At the GGA-PBEsol level, Pd incorporated on the Cu sublattice in RuCu$_{2}$Al$_{6}$ (space group P$\bar{3}$m1, trigonal) (1-in-8 replacement) shows a density of states within about 0.4 eV of the Fermi level of 0.386 states/eV per atom.
At the GGA-PBE level, the LaYO$_{3}$(11$\bar{2}$0) surface (space group P3m1, trigonal) (5.7 Å slab) (remark: doubtful: it includes the strain energy of another functional's geometry) shows a surface energy of 1.1 J/m2.
At the PET-OMAD-S (machine-learned potential) level, InAlP$_{2}$ (space group R3m, rhombohedral) shows a formation energy of -0.4 eV/atom.
According to PBE+D3(BJ), a sheet of 1T-HfS2 (space group P-3m1) (2 layers) has a cleavage energy of 0.4 J/m2.
According to HSE06@PBE, GaAlB2N4 (space group Amm2) has a computed widest gap near the Fermi level of 4.475 eV and a computed gap between filled and empty levels of 4.475 eV.
At the GGA-PBE level, the rhombohedral AgSbTe$_{2}$(11$\bar{2}$0) surface (8.6 Å slab) shows a density of states within about 0.2 eV of the Fermi level of 0.174 states/eV per atom.
At the optB88-vdW level, the (111) surface of Co (space group Fm-3m) (12.2 Å film) (remark: doubtful: it includes the strain energy of another functional's geometry) shows a surface energy of 2.5 J/m2. In experiments on Co (Fm-3m), the mean surface energy is 1.95 J/m² (solid-vapour, near melting point).
At the GGA-PBE level, Ge incorporated on the Sb sublattice (site 3 of 5) in Ga$_{3}$Al$_{3}$AsSb$_{5}$ (space group P1, triclinic) (1-in-10 replacement) (remark: doubtful: it includes the strain energy of another functional's geometry) shows a substitution energy of 0.7 eV.
According to GGA-PBEsol, the Pb$_{2}$Sn$_{4}$Se$_{3}$Te$_{3}$(110) surface (space group P2/m, monoclinic) (11.3 Å slab) has a surface energy of 0.4 J/m2.
According to HSE, the InN(10$\bar{1}$0) surface (6.1 Å slab) has an electron affinity of 4.4 eV. Measurements on InN (P63mc) find an electron affinity of 5.7 eV.
According to r²SCAN, the WMo(010) surface (space group Cmmm, orthorhombic) (9.0 Å slab) has a work function of 4.8 eV.
At the DFT-LDA level, a freestanding sheet of C (space group Fmmm, orthorhombic) (3L) shows a work function of 4.5 eV. Experiment gives C (graphene) a work function of 4.5 eV (monolayer, undoped).
According to PBE+D4, Bi incorporated on the Sb sublattice in Mg$_{6}$GaSb (space group Pmm2, orthorhombic) (1-in-4 replacement) (remark: doubtful: it includes the strain energy of another functional's geometry) has a substitution energy of 0.2 eV.
At the PET-MAD-S 1.6 (machine-learned potential) level, the TaRuN(100) surface (space group P4/nmm, tetragonal) (4.5 Å slab) shows a surface energy of 3.1 J/m2.
According to r2SCAN+D3(BJ), WMoS$_{2}$Se$_{2}$ (space group Pm, monoclinic) has a hole mass (harmonic mean over directions) of 0.777 m_e.
According to HSE, Sr$_{2}$TiRuO$_{6}$ (space group P4/mmm, tetragonal) has a largest spin moment on one atom of 1.445 μB.
At the GGA-PBE level, a (100) film of PtPd (about 9 Å thick ({111} on the underlying cubic axes), with Au for the outermost Pd) shows a computed band gap of 0.0 eV.
At the SevenNet-0 (machine-learned potential) level, tetragonal perovskite SrHfO$_{3}$ shows a volume of 14 Å³/atom.
At the r²SCAN level, the AuCuSnBi(11$\bar{2}$0) surface (space group P3m1, trigonal) (6.5 Å slab) shows a surface energy of 0.6 J/m2.
At the GGA-PBE level, Ta3NbAs3P (space group C2) shows a formation energy of -0.7 eV/atom.
According to r2SCAN+D4, CdHgSe2 (space group P3m1) (remark: doubtful: so small a gap may close between the k-points) has a computed band gap of 0.0 eV.
According to PET-OMat-S (machine-learned potential), TaNb$_{2}$ (space group Fmmm, orthorhombic) has a bulk modulus of 173 GPa.
According to GGA-PBEsol, vanadium incorporated on the Zr sublattice (site 3 of 3) in ZrSiC$_{2}$ (space group P3m1, trigonal) (11.1% V-doped) has a lattice constant a of 3.282 Å, a lattice constant c of 16.54 Å, a mean distance from the doped site to its 4 nearest neighbours of 1.931 Å and a change in volume per atom of -2.153 %.
According to GGA-PBEsol, SrB$_{4}$S$_{7}$ (space group Pmn2$_{1}$, orthorhombic) has a formation energy of -0.8 eV/atom.